{"formula": "amorphous InGaZnO4 (a-InGaZnO4)", "case": "In atom (neighbours O at 2.05, 2.15, 2.16, 2.21 and 2.39 Å; nearest metal Zn at 2.93 Å; 2.14 Å from the defect) at an O vacancy (charge +1; the missing O was bonded to 3 In and 1 Ga; nearest metals In at 2.0 Å, In at 2.1 Å, In at 2.4 Å, Ga at 2.4 Å and Ga at 2.9 Å)", "xc": "HSE06 on r2SCAN geometries", "remark": "a learned potential made the glass; this form is never the stable one in HSE06", "net s spin on the atom (in its PAW sphere) [electrons]": 0.015, "net p spin on the atom (in its PAW sphere) [electrons]": 0.015, "net d spin on the atom (in its PAW sphere) [electrons]": 0.009}